ordered AlAs₀.₅P₀.₅ (space group No. 115) / r2SCAN+rVV10 / computed E_g^dir 1.76 eV
ordered Hg₀.₂₅Zn₀.₇₅Te (space group No. 31) / HSE06 / computed E_g^dir 1.65 eV